Crystal & Space group & Case & Theory & Remark & Result \\
\hline
electron-induced heterolytic cleavage FSO$_{3}$H → HOSFO⁺ + O⁻ in the gas phase & - & parent molecule: fluorosulfonic acid & ωB97M-V//ωB97X-D3(BJ) & not checked against measurements & thermochemical threshold energy at 0 K 14.03 eV \\
GaAs (F-43m) with O replacing 1.56% of the As atoms (3.4×10²⁰ cm⁻³) & - & periodic array of neutral dopants, at the undoped r2SCAN lattice, no spin-orbit coupling & LAK on r²SCAN geometries & not checked against measurements; one dopant per cell can't show mixed charge states & number of free carriers per dopant in the host's bands 0.00 \\
Si(110), with one H on each top Si atom, after replacing 9.6 H per nm² by Br & - & reaction H(surface) + HBr(g) → Br(surface) + H2(g), 1.25 nm² cell & HSE06//r²SCAN+rVV10 & r2SCAN+rVV10 missed its lab check on metals; a rebuilt layer, which a real surface needn't reach & mean reaction energy (from zero up to this coverage) -0.36 eV; mean reaction energy (from 7.2 per nm² up to this coverage) -0.01 eV \\
Pca2_1 ZrO$_{2}$ (001) slab in vacuum (6 cation layers) & - & polar axis c, with 2 NH3 taken up on each face per 27 Å² cell, faces named by its polarization as cut & r²SCAN+rVV10 & not checked against measurements; the film left that phase as it relaxed, and what it became depends on the search & spacing between cation layers 1 and 2 (counted from the polarization's positive face) 2.285 Å; spacing between cation layers 2 and 3 (counted from the polarization's positive face) 2.846 Å; spacing between cation layers 3 and 4 (counted from the polarization's positive face) 2.317 Å; spacing between cation layers 4 and 5 (counted from the polarization's positive face) 2.844 Å; spacing between cation layers 5 and 6 (counted from the polarization's positive face) 2.321 Å \\
MnP-type NiSi & Pnma & Ag-for-Ni substitution & DFT (PBEsol) & not checked against measurements & lowest principal value of the elastic dipole (positive if it expands the crystal) 8.7 eV; middle principal value of the elastic dipole (positive if it expands the crystal) 10.7 eV; highest principal value of the elastic dipole (positive if it expands the crystal) 11.3 eV \\
amorphous 2:2:1 indium-gallium-zinc oxide & - & O atom (bonded to 2 In, 1 Ga and 1 Zn at 1.88 to 2.33 Å), defect-free, quenched sample 3 & HSE06 on r²SCAN geometries & such values missed their lab check; a learned potential made the glass; the sign means little, as η is near 1 & quadrupole coupling C_Q of ¹⁷O 1.96 MHz \\
H interstitial near the amorphous SiO$_{2}$/amorphous InGaZnO$_{4}$ interface & - & 1.9 Å into the amorphous InGaZnO4 from interface 2, bonded to 1 O at charge +1, bonded to 1 O at charge -1 & hybrid DFT (HSE06) & one site in one model; the H stays a proton, with its electrons on the stack's own atoms & net spin moment (charge state -1) 0.00 μB; length of the H atom's shortest bond, to O (charge state -1) 0.994 Å; intrinsic atomic orbital (IAO) charge of the H atom (charge state -1) 0.38 e \\
the aqueous equilibrium [TaF5(OH)]⁻ ⇌ [TaOF5]²⁻ + H⁺ & - & - & ωB97M-V/SMD//B3LYP-D4 with 12 explicit outer waters plus a DLPNO-CCSD(T) correction found without them & the same calculation in ωB97M-V/SMD missed its lab check; the method's mean absolute error on like measurements is 1.9 log units & pKa at 25 °C 3.6 \\
OH-terminated amorphous HfO$_{2}$ (6.7 OH nm⁻²) & - & reaction OH* + EtOH → OEt* + H2O (EtOH = ethanol), 1.19 nm² cell & r²SCAN+rVV10 & one patch of a glass that a learned potential made & H-O distance at the transition state (a bond that the reaction forms) 1.24 Å; Hf-O distance at the transition state (a bond that the reaction forms) 2.22 Å; O-H distance at the transition state (a bond that the reaction breaks) 1.18 Å; Hf-O distance at the transition state (a bond that the reaction breaks) 2.32 Å; lower bound on the transition state's imaginary frequency 588 cm-1; zero-point correction to the transition-state energy (relative to the separated reactants) -0.06 eV \\
amorphous 1:4:1 indium-gallium-zinc oxide & - & O atom (bonded to 2 In and 1 Ga; 4.00 Å from the defect) at an O vacancy (charge +2; the missing O was bonded to 1 In and 2 Ga; nearest metals In at 2.2 Å, Ga at 2.7 Å, Ga at 2.8 Å, In at 3.3 Å and Ga at 3.5 Å) & LAK on r²SCAN geometries & such values missed their lab check; a learned potential made the glass & quadrupole coupling C_Q of ¹⁷O 4.13 MHz \\
GaAs & F-43m & in shear on (110) along [1-10], other stresses relaxed & DFT (r2SCAN) & - & true shear stress (at 21% shear strain) 5.93 GPa; true shear stress (at 24.5% shear strain) 6.54 GPa; true shear stress (at 28% shear strain) 6.95 GPa; true shear stress (at 31.5% shear strain) 7.22 GPa; true shear stress (at 35% shear strain) 7.30 GPa; true shear stress (at 38.5% shear strain) 7.44 GPa \\
second transition state in the aqueous cleavage of the Si-O bond of SiF2-O in the ring SiF2O(SiH2O)4 (a cluster model of SiO2) by HF & - & 3 further explicit waters, etchant at 1 mol/L, associative path; at this point: Si-O breaks and H transfer & ωB97M-V/SMD//B3LYP-D4 & - & Si-O Wiberg bond order (bond to the leaving group) 0.22; intrinsic atomic orbital charge on the central Si 2.08 e; intrinsic atomic orbital charge on the leaving O -0.88 e \\
hcp Ru(10-10) capped with a thin melt-quenched Si$_{3}$N$_{4}$ layer & - & layer of 46 atoms per nm², mean of 2 samples, cut with its top layer 0.78 Å above the next, 92 Å² surface cell & LAK + Boltzmann transport & the same calculation in r2SCAN missed its lab check; a learned potential made the layer & diffuseness 1 - p of electron scattering (share of drift momentum lost, 0 if specular) 0.805; added resistivity times thickness per surface of a thick film (averaged over current directions) 5.44 μΩ cm nm; added resistivity times thickness per surface of a thick film (current along [1-210]) 7.26 μΩ cm nm; added resistivity times thickness per surface of a thick film (current along [0001]) 3.63 μΩ cm nm \\
regular Si atom (as a self-trapping site) near the interface of monoclinic HfO2(001) on amorphous SiO2 & - & 0.6 Å into the amorphous SiO2 from interface 1, at a site bonded to 4 O & TASK & one site in one model; the carrier is trapped on other atoms nearby; the same calculation in HSE06 missed its lab check & effective correlation energy U (charge +1) -0.07 eV; effective correlation energy U (charge 0) 5.04 eV \\
aqueous Si–O bond-breaking reaction between H2O and SiF$_{3}$-OGe(OH)$_{3}$ (a molecular model of the oxide of SiGe) & - & 3 further explicit waters, in pure water, associative path & ωB97M-V/SMD//B3LYP-D4 & this method missed its lab check & electronic energy of the third intermediate relative to the separated reactants (adduct) -50.2 kJ/mol; electronic energy of the fourth transition state relative to the separated reactants (Si-O breaks) -36.7 kJ/mol; electronic energy of the product complex relative to the separated reactants -56.6 kJ/mol \\
aqueous oxidation of the Si-C bond of Si(OH)3-CH2SiH3 (a cluster model of SiC or SiCO) by peracetic acid & - & 3 further explicit waters, etchant at 1 mol/L, multistep oxidation & LC-ωPBE-D3(BJ)/SMD//B3LYP-D4 & this method missed its lab check; the change with temperature is unreliable & log10 of the Eyring rate per bond in s⁻¹ (80 °C, 1 mol/L of etchant) -15.6 \\
CHCHC adsorbate on the aluminum-terminated (001) face of θ-CuAl$_{2}$ & - & - & rev-vdW-DF2 & - & shortest bond from adsorbate C to surface Al 1.99 Å; longest C-C bond length within the adsorbate 1.47 Å; C-H bond length within the adsorbate 1.10 Å \\
isolated neutral Al–Ga atom pair & - & lowest electronic state found, classical scattering by the repulsive part of the potential, by centre-of-mass energy & scalar-relativistic CCSD(T) & not checked against measurements & momentum-transfer cross section (at 100 eV) 3.03 Å²; momentum-transfer cross section (at 300 eV) 1.78 Å²; momentum-transfer cross section (at 1000 eV) 0.884 Å²; momentum-transfer cross section (at 3000 eV) 0.407 Å² \\
N on O's site in amorphous InGaZnO4 (cooled at 270 K/ps) & - & at an O site originally bonded to Ga at 1.90 Å, Zn at 1.98 Å, Zn at 2.05 Å, In at 2.19 Å & DD-PBE0 & a learned potential made the glass; not checked against measurements, and a related check on crystals missed; a single hole may be bound too weakly; one site in one model & transition level below conduction band (+1/0) 1.22 eV; transition level below conduction band (0/-1) 1.24 eV; transition level above valence band (+1/0) 2.39 eV; transition level above valence band (0/-1) 2.37 eV \\
amorphous oxide of In and Ga in the atomic ratio 3:1 & - & O atom (bonded to 3 In and 1 Ga; 3.63 Å from the defect) at interstitial H (charge +1; as a hydroxyl; nearest metals In at 2.5 Å, In at 2.6 Å, In at 2.8 Å, In at 2.9 Å and In at 2.9 Å) & DFT (r2SCAN) & not checked against measurements; a learned potential made the glass; without the cell's charged background, about 0.2 eV higher per unit of positive charge; with the core hole its sign may differ & initial-state O 1s binding-energy shift (relative to its element's mean in the defect-free film) -0.39 eV; initial-state O 1s binding-energy shift (relative to the same atom without the defect) 0.02 eV \\
the aqueous cleavage of the Si-F bond of SiH(SiH3)2-F (a cluster model of silicon after a halogen's etch) by OH⁻ & - & 3 further explicit waters, etchant at 1 mol/L, associative path & ωB97M-V/SMD//B3LYP-D4 & this method missed its lab check & electronic energy of the reactant complex relative to the separated reactants -29.3 kJ/mol; electronic energy of the first transition state relative to the separated reactants (Si-O forms and 2 H transfers) -28.0 kJ/mol; electronic energy of the intermediate relative to the separated reactants (adduct) -92.9 kJ/mol; electronic energy of the second transition state relative to the separated reactants (Si-F breaks) -83.1 kJ/mol; electronic energy of the product complex relative to the separated reactants -98.8 kJ/mol \\
reaction Ru(EtCp)(dmpd)* → Ru(EtCp)* + dmpd* on Ru(0001) precovered with 7.5 O per nm² & - & 1.59 nm² cell, dmpd: 2,4-dimethylpentadienyl & RPBE//rev-vdW-DF2 & the path may rise further; only an estimate, as no saddle converged; the reactant is unbound in this method, so this means little & activation barrier from the adsorbed reactant 2.11 eV \\
clean C54-TiSi$_{2}$(001) & - & reaction HfCp2Cl2 → Hf(C5H5)2Cl* + Cl* (HfCp2Cl2 = dichlorobis(cyclopentadienyl)hafnium), 1.57 nm² cell, gas at 10 Pa & transition-state theory on r²SCAN+rVV10 & this method missed its lab check on sticking probabilities; the adsorbed molecule has a nearly broken bond; the product can fall back, so it assumes a further step that takes 1 s; the slab has a lower form; with estimated vibrations & log10 of the net rate per site in s⁻¹, ignoring competing reactions (150 °C) -6.9; log10 of the net rate per site in s⁻¹, ignoring competing reactions (250 °C) -5.6; log10 of the net rate per site in s⁻¹, ignoring competing reactions (350 °C) -4.8; log10 of the net rate per site in s⁻¹, ignoring competing reactions (450 °C) -4.2 \\
SiH$_{3}$OH* → SiH$_{3}$* + OH* on Mo(110) & - & - & rev-vdW-DF2 & this method missed its lab check; it probably has a faster way to split & activation barrier from the adsorbed reactant 0.61 eV; energy of the transition state relative to the gas-phase reactant -1.97 eV \\